Calculated properties

DFT-r2SCAN gives Cu2HgSnSeS3 in Cm a net moment of 0.0 μB/atom.
DFT-r2SCAN predicts that the (113) surface of HfTa3Si2 in Fmm2 has a surface energy of 2.6 J/m2.
r2SCAN+rVV10 gives glaserite-type K3Na(SeO4)2 in P-3m1 an energy of formation of -1.6 eV/atom.
DFT-HSE06 predicts that Bi2O2Se in I4/mmm has a calculated least direct gap of 2.14 eV.
PET-MAD, by classical dynamics gives Ta3Ru5B2 in P4/mbm (temperature: 1600) a mean linear thermal expansion from 300 K to 1600 K in dynamics under a universal potential of 7.6 10⁻⁶/K.
DFT-r2SCAN predicts that AgCuInGaTe4 in I-4 has an energy of formation of -0.4 eV/atom.
DFT-r2SCAN predicts that CsCl-type ScPd has a density of 7.03 g/cm³, an energy above competing phases of -67 meV/atom, a cohesive energy of 4.97 eV/atom and a states at Fermi level of 0.60 per eV per atom.
r2SCAN+rVV10 predicts that Gd3Pd4Si4 in Immm (remark: the magnetic order is undecided) has a largest atomic moment of 7.12 μB, a magnetisation of 0.44 T, a size of the spin polarisation at Fermi level of 26 % and a lead of parallel spins over the best other order of -1 meV per magnetic atom.